Calculated properties

r²SCAN gives neutral hydrogen at an interstitial site (Hᵢ) in scandium germanide (Sc₅Ge₃) (#69) (calculated in a cell of 32 atoms) an electronic density of states near the Fermi level (within about 0.4 eV) of 0.913 states/eV per atom.
HSE gives the (001) face of barium hafnium selenide (BaHfSe₃) (#63) (7.8 Å thick film) a calculated Eg^dir of 1.985 eV.
SCAN predicts that a sheet of PbAt2 (P63mc) (4 layers) has an orientationally averaged effective hole mass (harmonic average) of 4.946 mₑ.
HSEsol gives a 2D form of manganese platinum selenide (MnPt₂Se₆) (#12) (1 monolayer) a net magnetic moment μ of 0.33 μB per atom.